DFT results

We ran r²SCAN on In3PAs2 (Pmm2, #25) (under biaxial strain of +2% in the (001) plane) and found that its lowest optical phonon frequency at Γ (imaginary shown as negative) is 44.71 1/cm.
We ran GGA-PBE on the aluminum gallium arsenide AlGaAs2 (P3m1, #156) (fixed AlGaP2 cell) and found that its lowest optical phonon frequency at Γ (imaginary shown as negative) is 39.06 1/cm, its mean electronic dielectric constant ε_∞ is 10.33 and its orientationally averaged refractive index in the long-wavelength limit is 3.214.
When Al3B3N5As (Cm, #8) is calculated with GGA-PBEsol, the atomic volume is 10.5 Å³/atom.
We ran EAM (force field) on B2 CoAl (Pm-3m, #221) (under biaxial strain of -0.5% in the (001) plane) and found that its atomic volume is 13.1 Å³/atom.